Calculated properties

[LDA] Li2Al (space group Cmcm): density of states within about 0.2 eV of the Fermi energy = 0.260 states/eV per atom